First-principles data

- Ga3IrNiRhTi3 (space group P-6, #174): r²SCAN mean Bader charge (Ti) 1.47 e, mean Bader charge (Ni) -0.86 e, mean Bader charge (Rh) -1.52 e, mean Bader charge (Ir) -1.81 e, mean Bader charge (Ga) -0.07 e
- Mn3FeN (space group Cmmm): r²SCAN mean Bader charge (Mn) 0.62 e, mean Bader charge (Fe) -0.24 e, mean Bader charge (N) -1.63 e
- ScIr2SiB (space group I4mm): r²SCAN mean Bader charge (Sc) 1.68 e, mean Bader charge (Ir) -1.26 e, mean Bader charge (Si) 1.10 e, mean Bader charge (B) -0.25 e
- Ag2Ba3Sr4 (space group C2/m, #12): r²SCAN mean Bader charge (Ba) 0.32 e, mean Bader charge (Sr) 0.54 e, mean Bader charge (Ag) -1.56 e
- F13K2 (space group P-1, #2): r²SCAN mean Bader charge (K) 0.93 e, mean Bader charge (F) -0.14 e
- KCoO2 (space group P4/nmm): r2SCAN+U mean Bader charge (K) 0.83 e, mean Bader charge (Co) 1.58 e, mean Bader charge (O) -1.21 e
- Au2Sn2Sr (space group I4/mmm, #139): r²SCAN mean Bader charge (Sr) 1.47 e, mean Bader charge (Au) -1.02 e, mean Bader charge (Sn) 0.29 e
- MoO6Y3 (space group R-3, #148): r2SCAN+U mean Bader charge (Y) 2.21 e, mean Bader charge (Mo) 1.91 e, mean Bader charge (O) -1.43 e
- CsF8Np2 (space group C2/m, #12): r2SCAN+U mean Bader charge (Cs) 0.94 e, mean Bader charge (Np) 2.66 e, mean Bader charge (F) -0.78 e
- AlLa2Zn (space group Fm-3m, #225): r²SCAN mean Bader charge (La) 1.11 e, mean Bader charge (Zn) -0.87 e, mean Bader charge (Al) -1.35 e
- BaCu2Sn2 (space group C2/m, #12): r²SCAN mean Bader charge (Ba) 1.27 e, mean Bader charge (Cu) -0.37 e, mean Bader charge (Sn) -0.27 e
- C19H31ClN2O (space group P1, #1): r2SCAN+rVV10 mean Bader charge (C) 0.12 e, mean Bader charge (H) 0.06 e, mean Bader charge (O) -1.25 e, mean Bader charge (N) -1.16 e, mean Bader charge (Cl) -0.77 e
- CeIrAl4Si2 (space group P4/mmm): r²SCAN mean Bader charge (Ce) 1.43 e, mean Bader charge (Ir) -5.00 e, mean Bader charge (Al) 1.87 e, mean Bader charge (Si) -1.94 e
- Nb2PdTa2 (space group Fmmm, #69): r²SCAN mean Bader charge (Ta) 0.01 e, mean Bader charge (Nb) 0.39 e, mean Bader charge (Pd) -0.81 e
- C14H15BrO3 (space group P21, #4): r2SCAN+rVV10 mean Bader charge (C) 0.21 e, mean Bader charge (H) 0.05 e, mean Bader charge (O) -1.17 e, mean Bader charge (Br) -0.19 e
- niobium oxytrifluoride (NbOF3) (space group P-1, #2): r2SCAN+rVV10 mean Bader charge (Nb) 3.03 e, mean Bader charge (O) -1.09 e, mean Bader charge (F) -0.65 e